At the a calculation of effective masses (r2SCAN on HSE06's structure, without spin-orbit coupling) level, Y2ZrMoO8 [P4/nbm] (remark: or more) shows a hole mass in the heaviest direction of 50 mₑ. According to the Bethe-Salpeter equation (on r2SCAN's bands), Sn2OF2 [C2/m] has a total oscillator strength of the first bright exciton of 2.24 per nm³, a height of the lowest singlet exciton above the lowest triplet of 425.6 meV, a best-polarised oscillator strength of the first bright exciton of 6.7 per nm³, a binding energy of the lowest singlet exciton by the Bethe-Salpeter equation of 0.351 eV and a height of the first bright exciton above the lowest singlet of 0.000 meV. According to r2SCAN+rVV10, Nb2BS MAX phase has a highest plasma frequency of any direction of 5.30 eV and a difference between the highest and the lowest plasma frequency of 0.74 eV. According to r2SCAN+D4 with independent particles and HSE06's gap, where absorption reaches 1 per μm, HfTi2Se2S4 [Cm] (gap: HSE06, wavelength: 1350, thickness: 500) (remark: by direct transitions alone, 0.22 eV above the indirect gap) has a photon energy at which absorption reaches 1 per μm of 0.86 eV. According to rev-vdW-DF2, YSeI [Pmmn] has a density of 4.70 g/cm³ and an energy above competing phases of 1 meV/atom. At the GW (G₀W₀@r2SCAN) level, LiNbO3-type ZnTiO3 shows a calculated band gap of 4.88 eV. In the lab, ZnTiO3 (R-3) shows a band gap of 3.1 eV. According to r2SCAN, NaCaSbTe3 [R3c] has a density of 4.77 g/cm³ and a cohesive energy of 3.04 eV/atom. At the r2SCAN level, SrPd2Cd2 [I4/mmm] shows a mean ε2 of the transitions between bands from 800 to 2500 nm of 34.5, a mean absorption of a small sphere in water from 700 to 1350 nm of 4.9 μm² per μm³ and a mean absorption of a small sphere in water from 400 to 700 nm of 26.8 μm² per μm³. At the r2SCAN level, TmRh4Al [I4/mmm] shows a volume of 15.0 Å³ per atom. At the r2SCAN level, YCu2Ag3 [P6/mmm] shows a density of 8.23 g/cm³, an energy above competing phases of 133 meV/atom and a states at Fermi level of 0.51 per eV per atom. According to a learned potential, on a structure that the potential relaxed and DFT didn't, BaZn2F [P4/nmm] has a volume by a learned potential, on a structure that it relaxed and DFT didn't of 22.16 Å³ per atom, a formation energy by a learned potential, on a structure that it relaxed and DFT didn't of -1.605 eV per atom and an energy above rivals by a learned potential, on a structure that it relaxed and DFT didn't of 111 meV per atom. According to r2SCAN, Zr2TlN [P63/mmc] has a phonon-limited resistivity at 300 K along the best direction in r2SCAN of 41.08 μΩ cm. At the r2SCAN+rVV10 level, BaPoO3 [R-3c] shows a density of 7.80 g/cm³, an energy above competing phases of -42 meV/atom and a cohesive energy of 4.67 eV/atom. At the derived from HSE06 and from r2SCAN's bands fitted to HSE06's (with spin-orbit coupling) level, zinc-blende ZnS [F-43m] (temperature: 300, bands: hse06, carriers: holes, doping: 19) shows a calculated band gap with spin-orbit coupling of 3.35 eV. As measured, it has a band gap of 3.6 eV (sphalerite, at Γ). According to phonons alone in PBEsol, at 300 K, SrPd2As2 [I4/mmm] has a mean free path of electrons at 300 K of 5.5 nm. At the r2SCAN+rVV10 level, CaHf(NH2)6 [P-1] shows a volume of 10.2 Å³ per atom.